First-principles data

[rev-vdW-DF2] single-atom Au adsorbate on the Se face of unsupported Janus 2H MoSSe monolayer (remark: such values missed their lab check): (0/+) CTL above the VBM = -0.01 eV, (0/+) CTL below the CBM = 1.62 eV, CTL (+1/0) w.r.t. vacuum = -5.87 eV, (-/0) CTL above the VBM = 1.17 eV, (-/0) CTL below the CBM = 0.44 eV, CTL (0/-1) w.r.t. vacuum = -4.69 eV
[HSE06] 3C-SiC (space group F-43m), Co on C's site, charge +1, Co relaxed off the site, like an interstitial beside a vacancy (remark: from a small supercell, whose images affect the defect strongly): distance r(Co–Si) to the 3 nearest Si atoms adjacent to Co or to its site before relaxation = 2.08 Å, distance r(Co–C) to the 3 nearest C atoms adjacent to Co or to its site before relaxation = 2.15 Å, cobalt–silicon separation for the 4th closest Si in the combined coordination environment of Co and its unrelaxed site = 3.22 Å
[PBEsol + Boltzmann transport with a constant mean free path] HfRuSi (space group Ima2), r2SCAN structure, axes c < a < b (remark: the same calculation in r2SCAN missed its lab check; so anisotropic that a polycrystal's value can lie far from the mean): apparent carrier concentration from the magnitude of the mean Hall coefficient at 295 K = 1.09 ×10²² cm⁻³, Hall mobility μH at 295 K per nanometer of mean free path = 1.99 cm2/V·s
[rev-vdW-DF2 with HSE06 band edges] h-BN (space group P63/mmc), interstitial Ru, with the pure elements as reservoirs (remark: a lower state may be missing; not checked against measurements): defect formation energy at mid-gap = 5.06 eV, favored charge state for the Fermi level at the gap center = 0.00 e
[optB88-vdW//rev-vdW-DF2] adsorbed Al(CH3)2F on Al-terminated Al3Ta(110) (remark: the same calculation in rev-vdW-DF2 missed its lab check on binding energies): Gibbs adsorption energy within the harmonic approximation at 200 °C and 10 Pa = -0.12 eV, Gibbs adsorption energy within the harmonic approximation at 300 °C and 10 Pa = 0.16 eV, Gibbs adsorption energy within the harmonic approximation at 400 °C and 10 Pa = 0.45 eV
[r2SCAN + Boltzmann transport with a constant mean free path] Laves phase CsBi2 (space group Fd-3m, cubic), at the r2SCAN equilibrium geometry (remark: this method missed its lab check; without dispersion, so weakly bound layers or chains may lie too far apart; the bands' parts of the mean Hall coefficient nearly cancel, so unequal scattering could change even its sign): apparent carrier concentration from the magnitude of the mean Hall coefficient at 295 K = 14.7 ×10²² cm⁻³, Hall mobility μH at 295 K per nanometer of mean free path = 0.275 cm2/V·s
[LAK] BaAg2 (space group P6/mmm), r2SCAN structure: vF (Fermi-surface average) = 7.44 ×10⁵ m/s
[r2SCAN+rVV10] Ta(NMe2)5 adsorbed on bare Rh(111), coverage 1.01 per nm², intact (remark: this method missed its lab check; at best metastable, as a reacted form is lower in r2SCAN+rVV10): adsorption energy (negative if bound) = -2.49 eV
[RPBE at r2SCAN's lattice] c-Si, pair made of the nitrogen interstitial and substitutional germanium, charge -1, C1 symmetry, local vibrational mode: the highest of 2, an asymmetric Si-N-Si stretch: ω_harm (64-site cell, 1 k-point) = 1125 cm^-1
[r²SCAN] bixbyite In2O3 (space group Ia-3, cubic), oxygen divacancy, net charge +2 e (remark: such values missed their lab check): initial-state chemical shift of the oxygen 1s binding energy for one atom 3.1 Å from the centre of the defect, referenced to the perfect lattice = 0.46 eV, initial-state O 1s core-level shift (CLS) in binding energy vs. pristine bulk, mean over 2 atoms 3.2 Å from the defect centre = 0.86 eV, initial-state O 1s core-level shift (CLS) in binding energy vs. pristine bulk, mean over 2 atoms 3.3 Å from the defect centre = 1.10 eV, initial-state O 1s core-level shift (CLS) in binding energy vs. pristine bulk, mean over 2 atoms 3.9 Å from the defect centre = 1.01 eV, initial-state O 1s core-level shift (CLS) in binding energy vs. pristine bulk, mean over 2 atoms 4.0 Å from the defect centre = 0.96 eV
[ωB97X-D3(BJ)] gas-phase reaction SiCl(CH3)3 + cyclo[NHSiH2NHSiH2] → Si(CH3)3(cyclo[NSiH2NHSiH2]) + HCl, second reactant: a molecular model of a silazane ring of two Si; surface modeled: silicon nitride: bond length r(Si–Cl) (reactant 1, reacting bond) = 2.08 Å, Si–Cl Mayer bond order in the first reactant (reacting bond) = 1.09, Si partial charge in the first reactant (Hirshfeld scheme) = 0.39 e
[RPBE//r2SCAN+rVV10] F-Ge(100) surface (2×1, 1 F on each dimer atom), etch step F2(g) → F (on a further Ge and a further Ge) + F (on the site's neighbour Ge), with the surface's Ge-Ge parted (the first reaction of F2 near the Ge-Ge dimer bond of (*Ge)2(*GeF)GeF), simulation cell of 1.28 nm² (remark: not checked against measurements): E_ads of the reactant (negative if bound) = 0.20 eV, energy of reaction (infinitely separated reactants to product) = -4.76 eV
[LAK on r2SCAN geometries] amorphous indium zinc oxide with an atomic In:Zn ratio of 1:3, Zn atom (bonded to 4 O; 2.60 Å from the defect) at interstitial H (charge -1; as a hydroxyl; nearest metals Zn at 2.6 Å, In at 2.7 Å, In at 2.8 Å, Zn at 2.9 Å and Zn at 2.9 Å) (remark: such values missed their lab check; a learned potential made the glass; it may ionize in a larger cell; metals trap two of the electrons, and in HSE06 such forms are almost never as stable as charge +1): C_Q(⁶⁷Zn) = 10.2 MHz
[PBEsol ΔSCF on r2SCAN+rVV10 geometries] amorphous InGaZnO4 surface at a coverage of 6.9 OH per nm², Cl atom (bonded to Zr; accepting an H bond from O; Cl-Zr 2.59 Å; one of 3 alike) of intact adsorbed ZrCl4, 0.86 nm⁻² coverage (remark: its lab check passed, but had no case like this; one small patch, and a learned potential made the glass; the surface is metastable, as it has a lower form; a bond of the surface opens): Cl 2p3/2 core ionization energy (relative to the vacuum level of the surface with no adsorbate, calibrated using one experimental peak) = 202.65 eV
[rev-vdW-DF2] Ta((CH3)3CN)N adsorbed on N-terminated ε-TaN(10-11): intra-adsorbate C–N bond length = 1.47 Å
[optB88-vdW//rev-vdW-DF2] SiH2F2* -> SiH2F* + F* on PtSi(011) with Si termination, in the b < a < c setting (remark: the same calculation in rev-vdW-DF2 missed its lab check): barrier height from the adsorbed reactant to the transition state = 0.73 eV, transition-state energy relative to the gas-phase reactant = 0.43 eV